DFT results

| crystal | symmetry | system | method | remark | result |
|---|---|---|---|---|---|
| La₂PTe | R3m, No. 160 | - | r²SCAN | - | volume 31.1 Å³ per atom |
| CdSnSCl₂ | Cmcm, No. 63 | Se_Cl, 1 in 12 | r2SCAN+rVV10 | - | lattice constant a 3.975 Å; lattice constant b 12.91 Å; lattice constant c 9.537 Å; mean distance from the doped site to its 3 nearest neighbours 2.763 Å; change in volume per atom -0.833 % |
| Cd₆Se₅Te | P31m, No. 157 | (101̄0) surface plane, 6.5 Å film | GGA-PBEsol | - | surface energy 0.32 J/m² |
| D022 TaPd₃ | - | - | r2SCAN+D3(BJ) | - | density of states within about 0.4 eV of the Fermi level 0.360 states/eV per atom |
| ZnHfN₂ | P3m1, No. 156 | - | PET-OMat-S (machine-learned potential) | - | volume 12.3 Å³ per atom |
| ordered InP₀.₅As₀.₂₅Sb₀.₂₅ | Pmm2, No. 25 | O_P (site 3 of 3), 1 in 8 | GGA-PBEsol | doubtful | substitution energy -1.08 eV |
| TlSbF₆ | C2/m, No. 12 | (100) surface plane, 7.6 Å film | TASK | - | electron affinity 3.27 eV |
| Ni₂Ge | P6₃/mmc, No. 194 | Fe_Ge, 1 in 12 | r²SCAN | - | substitution energy 0.89 eV |